Crystal  Space group  Case  Theory  Result
monoclinic Br6K3Na2Tl  C2/m, No. 12  -  r2SCAN+rVV10  minimum sodium–bromine bond distance d_min 2.99 angstrom; minimum potassium–bromine bond distance d_min 3.15 angstrom; minimum thallium–bromine bond distance d_min 3.23 angstrom
rhombohedral C12H25Cl3CuN4  R3, No. 146  -  r2SCAN+rVV10  first-order pressure coefficient of the electronic gap -3.3 meV/GPa; computed dE_g/d ln V 0.06 eV; computed V(∂Eg^dir/∂V) -0.70 eV; modulus of hydrostatic compression 19.3 GPa
tetragonal Bi2IrZr4  I4/mcm, No. 140  -  DFT-r2SCAN  imaginary part of the interband dielectric function at 3 eV 14; imaginary part of the interband dielectric function at 5 eV 14
monoclinic K3LaTe6Y2  C2/m, No. 12  -  r2SCAN+rVV10  me* (DOS) 1.4 m_e; conduction band effective density of states Nc at 300 K 4.2e+19 cm⁻³; E_CB2 − E_CB1 0.19 eV; effective mass of a hole (m*h) 0.62 m_e; hole DOS effective mass 1.1 m_e; hole effective density of states (Nv) at 300 K 3e+19 cm⁻³
cubic NbZn7  Fm-3m, No. 225  -  DFT-r2SCAN  reflectance at 450 nm 51 %; reflectance at 550 nm 44 %; reflectance at 633 nm 44 %; reflectance at 650 nm 45 %
tetragonal MoSc8  I4/mmm, No. 139  -  DFT-r2SCAN  ΔHf 0.14 eV atom⁻¹
triclinic C32H28Co3N6O10  P-1, No. 2  -  r2SCAN+rVV10  electron effective mass 6.80 m_e
tetragonal Ru4ScSn3  I4/mmm, No. 139  119Sn Mössbauer spectroscopy  DFT-r2SCAN  site-averaged isomer shift δIS (CaSnO3 or SnO2 reference) 1.22 mm/s
hexagonal CrMg3N3  P63/mmc, No. 194  -  DFT-r2SCAN  electric field gradient Vzz at Mg 2.49 ×10²¹ V/m²; asymmetry parameter of the electric field gradient at Mg 0.36; magnitude of the Mg quadrupole coupling constant 12.0 MHz; highest Mg NQR frequency 3.51 MHz; electric field gradient Vzz at Cr -7.23 ×10²¹ V/m²; asymmetry parameter of the electric field gradient at Cr 0.66
orthorhombic Fe3Rh5  Cmmm, No. 65  -  DFT-r2SCAN  Fermi-level DOS projected onto Fe 3d orbitals (per eV per Fe atom) 0.31; Fermi-level DOS projected onto Rh 4d orbitals (per eV per Rh atom) 0.71
monoclinic PdRbTe  C2/m, No. 12  -  r2SCAN+rVV10  magnitude of the Pd quadrupole coupling constant 69.5 MHz; highest Pd NQR frequency 18.4 MHz; electric field gradient Vzz at Te -36.1 ×10²¹ V/m²; asymmetry parameter of the electric field gradient at Te 0.20
cubic iron digermanide (FeGe2)  Fm-3m, No. 225  -  DFT-r2SCAN  B0 82 GPa
triclinic AgBF6Rb2  P1, No. 1  -  DFT-r2SCAN  n(F 2p) per atom summed over filled states 5.6; centre of gravity of the occupied F 2p states with respect to the top of the valence band -4.32 eV
monoclinic La8PdSn2  C2/m, No. 12  -  DFT-r2SCAN  n(La 5d) per atom summed over filled states 2.2; lanthanum 5d band centre (filled states only, Fermi level at zero) -1.31 eV; n(La 4f) per atom summed over filled states 0.1; lanthanum 4f band centre (filled states only, Fermi level at zero) -1.11 eV; n(Pd 4d) per atom summed over filled states 9.2; palladium 4d band centre (filled states only, Fermi level at zero) -3.53 eV
tetragonal GdCm(PO4)2  I-4m2, No. 119  -  DFT-r2SCAN  on-site magnetic moment m_Gd 6.89 μB; local magnetic moment on Cm -6.46 μB
tetragonal BaMg2PtZn  I4mm, No. 107  -  DFT-r2SCAN  avg. Bader charge (Ba) 1.20 e; avg. Bader charge (Mg) 1.33 e; avg. Bader charge (Pt) -2.53 e; avg. Bader charge (Zn) -1.34 e